We ran r²SCAN on the (10-1) surface of Na3InZrSiO4(PO4)2 [Cc] and found that its surface energy is 0.88 J/m². When a (100)-oriented tetragonal IrZr4 surface [I4/m] is calculated with r2SCAN+rVV10, the surface energy is 1.92 J/m². We ran r²SCAN on the (310) surface of SrMn7O12 [Im-3] and found that its surface energy is 1.43 J/m². We ran r2SCAN+rVV10 on a (110)-oriented orthorhombic CuSbSe surface [Pmn21] and found that its surface energy is 0.44 J/m². When a (112)-oriented tetragonal NbCuF6 surface [P42/mcm] is calculated with r2SCAN+rVV10, the surface energy is 0.28 J/m². We ran r²SCAN on the (11-3) surface of BaCuN [C2/c] and found that its surface energy is 0.87 J/m². When the (101) surface of Li2CaGeSe4 [I-42m] is calculated with r²SCAN, the surface energy is 0.42 J/m². We ran r²SCAN on a (10-10)-oriented hexagonal GaLuO3 surface [P63cm] and found that its surface energy is 1.25 J/m². We ran r²SCAN on a (110)-oriented cubic Cu7Ge surface [Fm-3m] and found that its surface energy is 1.56 J/m². We ran r²SCAN on a (100)-oriented orthorhombic LaSiAs3 surface [Pna21] and found that its surface energy is 0.62 J/m². We ran r²SCAN on a (001)-oriented orthorhombic AlFeMn2 surface [Imm2] and found that its surface energy is 1.96 J/m². When a (0001)-oriented rhombohedral BiYTe3 surface [R3m] is calculated with r2SCAN+rVV10, the surface energy is 0.18 J/m².